Calculated properties

compound & space group & system & functional & result \\
\hline
Co1 Li2 O3 & No. 12 & - & r²SCAN & density 4.22 g cm⁻³; energy above the lowest-energy combination of other phases -19 meV atom⁻¹; E_coh 4.48 eV per atom \\
SmZn2Al2 & I4/mmm & - & GGA-PBE & V/N 19 Å³/atom \\
Ni2RuSe6 & Pca21 & transition: Néel & r2SCAN linear response & Néel temperature in the mean-field approximation (linear response) 202 K; Curie-Weiss temperature from linear response -399 K; energy width of the spin-wave dispersion from a linear-response (LR) calculation 98 meV; spin-wave speed c from linear-response exchange parameters 43.0 km/s \\
rocksaline MgWN2 & - & - & r2SCAN+rVV10 & incompressibility 284 GPa \\
Cr1 P1 Ru1 & No. 62 & - & r²SCAN & V/N 13 Å³/atom \\
Al1 Fe4 Si3 & No. 146 & - & GGA-PBEsol & density 6.35 g cm⁻³; DOS(EF) 0.89 per eV per atom \\
Au2 Mg1 O4 & No. 80 & non-spin-polarized & r²SCAN & calculated Eg (direct) 1.86 eV \\
Cs1 Fe1 O5 W1 & No. 144 & - & r2SCAN+rVV10 & density 4.86 g cm⁻³; energy above the lowest-energy combination of other phases 111 meV atom⁻¹; E_coh 5.64 eV per atom \\
Mg1 Ni1 P1 & No. 194 & - & r²SCAN & calculated band gap 0.0 eV \\
Au1 Cu1 S1 & No. 67 & - & HSE06+D3 & calculated band gap 0.6 eV \\
B5 Be1 Gd1 Mo2 & No. 194 & - & r²SCAN & calculated band gap 0.0 eV \\
Hg2 Si1 Te4 & No. 82 & - & r²SCAN & density 6.75 g cm⁻³; energy above the lowest-energy combination of other phases -8 meV atom⁻¹; E_coh 2.26 eV per atom \\